Calculated properties

HSE03 predicts that AlPt$_{2}$Pd$_{2}$ in I4/mmm has a computed band gap of 0.00 eV. DFT-LDA gives Al$_{3}$Cu$_{2}$Pd in P4/mmm (ε$_{biax}$ = +1.6% in the (001) plane, all other strains zero) a computed band gap of 0.00 eV.